Computed values

r2SCAN predicts that S on As's site next to Si on As's site in zinc-blende GaAs [F-43m] has a complex binding energy (S(As)• + Si(As)′ ⇌ (S(As)–Si(As))×, positive means attraction) of 0.29 eV.